First-principles data

polar o-phase (Pca21) ZrO₂ (001) film with 6 layers of metal ions and vacuum on both sides, unpassivated film, in-plane lattice biaxially strained by +3%, c is the polar axis, surface names follow its pre-relaxation polarization by r2SCAN on r2SCAN+rVV10 geometries (remark: not checked against measurements) => relative energy of the identically strained bulk counterpart (unstrained monoclinic P21/c bulk taken as zero) 112.7 meV per cation
polar o-phase (Pca21) Hf₀.₅Zr₀.₅O₂ (101) film with 8 layers of metal ions and vacuum on both sides, polar axis c, Hf and Zr in alternate planes, at -3% biaxial strain, bare, faces named by its polarization as cut by PBEsol on r2SCAN+rVV10 geometries (remark: not checked against measurements) => relative energy of the identically strained bulk counterpart (unstrained monoclinic P21/c bulk taken as zero) 124.4 meV per cation
polar o-phase (Pca21) HfO₂ (111) film with 5 layers of metal ions and vacuum on both sides, polarization axis c, +3% applied biaxial strain, adsorbate-free by r2SCAN on r2SCAN+rVV10 geometries (remark: not checked against measurements) => relative energy of the identically strained bulk counterpart (unstrained monoclinic P21/c bulk taken as zero) 116.9 meV per cation, vacuum level offset ΔE_vac (positive polar face minus negative polar face) -0.81 eV